At the GGA-PBE level, TiSn3O8 (Immm) shows a calculated minimum direct band gap of 1.721 eV.
According to GGA-PBE, SnSi5 (P3m1) (remark: doubtful: the gap is so narrow that the bands may be crossed or inverted) has a calculated minimum direct band gap of 0.355 eV.
According to GGA-PBE, K2AgVSe4 (Fddd) has a calculated minimum direct band gap of 1.077 eV.
According to PBE0@PBE, Sr2BiTaO6 (R-3) has a calculated minimum direct band gap of 4.248 eV.
At the GGA-PBE level, ordered Na0.75Li0.25S (P-3m1) (+1.2% biaxial strain in the (0001) plane) shows a calculated minimum direct band gap of 1.361 eV.
According to GGA-PBEsol, ZnV2O6 (C2/m) (+2.4% biaxial strain in the (100) plane) (remark: doubtful: this method may have relaxed the cell to another structure than the given one) has a calculated minimum direct band gap of 2.338 eV.
At the PBEsol+D3(BJ)+SOC level, zinc-blende ZnSe (F-43m) shows a calculated minimum direct band gap of 1.224 eV. In the lab, it shows a band gap of 2.7 eV (zincblende, 298 K).
At the GGA-PBE level, ordered NaTa0.5Nb0.5O3 (Amm2) (+2.4% uniaxial strain along [010]) shows a calculated minimum direct band gap of 2.704 eV.
According to AM05, SnO2 (Fd-3m) has a calculated minimum direct band gap of 1.638 eV. Experimentally, SnO2 (P42/mnm) has a band gap of 3.6 eV (n-type).
According to GW (G₀W₀@LDA), CsCl-type CsBr has a calculated minimum direct band gap of 6.541 eV. As measured, CsBr (Pm-3m) has a band gap of 7.3 eV.
According to GW (G₀W₀@PBE), BeSeO4 (I-4) (on the lattice of BeSO4) has a calculated minimum direct band gap of 7.681 eV.
At the HSE06@PBE level, HfSSe (C2/m) (+2.25% shear strain between [010] and [001]) shows a calculated minimum direct band gap of 1.216 eV.